HfO2: polar orthorhombic HfO2 with 1 N, 1 Zr and 1 H added, and 1 Hf and 1 O removed, structure 8fb3ec by PBEsol -> E_rel (start = 0) 0.61 eV